crystal  theory  interfacial work of separation [J m⁻²]  minimum interfacial distance [Å]  interfacial dipole shift [eV]
KTaO3 (110)/rhombohedral BaTiO3 (11-20)  r²SCAN+rVV10  2.89  2.03  0.571